Simulation summary

Sn3SiGe4 in Amm2, neutral Ge-on-Si antisite, 32-atom cell | HSE12s | average DOS within approximately ±0.4 eV of the Fermi level: 0.045 states/eV per atom
Mg2Zn3S4Se in I-4m2, P substituting for S (next to 4 Zn), 1 in 12 | HSE06 | substitution energy E_sub: 2.8 eV
Nb3Si2 in P4/mbm, tetragonal, point defect Mn_{Nb} (6-fold site), 1 in 18 | PBEsol | average DOS within approximately ±0.4 eV of the Fermi level: 0.583 states/eV per atom | spin polarization ratio near the Fermi energy: -1.62 % | net spin magnetization integrated over the cell: 3.388 μB | largest local spin magnetic moment μ_spin: 2.657 μB
Ga2PAs in Pmc2_1, orthorhombic, point defect V_{Ga}[0] (site 3 of 4), 32-atom cell, from the pure elements | r²SCAN+D4 (remark: doubtful: it includes the strain energy of another functional's geometry) | formation enthalpy: 3.9 eV
CoNi2Au3Sn6 in C2/m, monoclinic, (100)-oriented surface, 6.3 Å film | r2SCAN | surface energy per unit area: 1.2 J m-2
arsenopyrite-type RhSb2 | r2SCAN | shortest interatomic distance d_min: 2.603 angstrom
Fe2Pt5Ge in Pbam, orthorhombic, point defect Si_{Ge}, 1 in 4 | PBEsol+DMFT | maximum long-time d-shell magnetic moment in the paramagnetic phase: 2.817 μB | maximum equal-time d-shell moment: 2.956 μB
Ba2LaFe3O9 in P-3m1, trigonal, point defect V_{O}[0] (site 1 of 2), 45-atom cell, from the pure elements | HSE06 (remark: doubtful: it includes the strain energy of another functional's geometry) | formation enthalpy: 0.1 eV